compound	space group	case	theory	remark	static dielectric constant ε0	lab value
NaLi2AsBr6	R-3, #148	-	r²SCAN	-	13.7	-
CaLuNO	Pmma, #51	-	PBEsol	-	17.2	-
magnesium selenate (MgSeO4)	I-4, #82	biaxially strained by -1.5% in the (001) plane	r²SCAN	-	3.6	-
Li2LaAlO4	I-42m, #121	+2.4% biaxial strain in (110), no Poisson relaxation	PBEsol	-	17.1	-
Be3HgTe4	P-43m	-1.5% biaxial strain in the (110) plane	PBEsol	doubtful	11.4	-
silicon(IV) oxide (SiO2)	I-42d, #122	[110] axis strained uniaxially by +3%	PBEsol	-	3.9	unstrained SiO2 (amorphous, fused quartz): static permittivity = 3.9 (at 1 MHz)
Ra2MgF6	I4/mmm, #139	in the Ba2MgF6 lattice	PBEsol	-	10.4	-
SrGa4O7	C2/c, #15	[010] axis strained uniaxially by +1.5%	PBEsol	-	11.6	-
scheelite yttrium orthoniobate	-	[001] axis strained uniaxially by -1.5%	r²SCAN	-	19.2	-
Ca2MgTeO6	C2/m, #12	-	r2SCAN+D3(BJ)-ATM	-	15.3	-
Al5P2As3	I-4m2, #119	biaxially strained by +2% in the (110) plane	PBEsol	-	11.3	-
TlNbO3	R3m	-	PBEsol	-	36.0	-
Rb2PdF6	P-3m1	on the lattice of K2PdF6	r²SCAN	-	4.7	-
GaPbIO6	P312, #149	+1% biaxial strain in (0001), no Poisson relaxation	PBEsol	-	19.2	-
Cu3TaS2Te2	Cmm2, #35	external pressure of 2 GPa	PBEsol	-	9.2	-
Zn4Se2STe	I-42m, #121	-	PBEsol	doubtful	10.5	-